DFT results

According to RPBE on rescaled r2SCAN geometries, a free-standing 0.46 nm diameter [100] nanowire of Ta (space group Im-3m) (3 atoms per repeat) (remark: not checked against measurements) has an energy per atom relative to the bulk crystal at 0 K of 2.533 eV/atom and a (E − E_bulk)/A at 0 K (A the nominal surface area) of 2.52 J/m².
According to HSE06 on r2SCAN geometries, an O atom (bonded to 1 In, 1 Ga and 1 Zn; 3.59 Å from the defect) at an O vacancy (charge +2; the missing O was bonded to 1 In, 1 Ga and 1 Zn; nearest metals Ga at 1.8 Å, Zn at 1.8 Å, In at 2.2 Å, Zn at 2.8 Å and Zn at 3.3 Å) in InGaZnO4 (amorphous, low density, 5.53 g/cm³) (remark: such values missed their lab check; a learned potential made the glass) has a ¹⁷O quadrupole coupling constant (C_Q) of -5.44 MHz.
At the r2SCAN+rVV10 level, the antipolar Pbca phase of ZrO2 with 6.25% Ge substitution on the cation sublattice (in-plane lattice fixed to the polar phase's (001) plane at +3% biaxial strain, most stable orientation of this phase, one Zr30Ge2O64 special quasirandom structure) shows a mean Bader charge on Ge atoms of 2.45 e, a mean Bader charge on Zr atoms of 2.69 e and a mean Bader charge on O atoms of -1.34 e.
According to rev-vdW-DF2 with HSE06 band edges, Ga substituting for Al in cubic AlAs (atoms exchanged with reservoirs of the pure elements) (remark: not checked against measurements) has a formation energy ΔE_f with the Fermi level at the center of the bandgap of 0.39 eV and a q minimizing the formation energy E_f(q) at E_F = E_g/2 above the VBM of 0.00 e.